Formula; Space group; Case; Method; Surface energy [J/m^2]
Ag1 Al1 O4 Zn2; I4̄2m; (112) facet; DFT-r2SCAN; 1.19
Ba2V3O9; P21; (11-1) surface; r2SCAN+U+rVV10; 0.87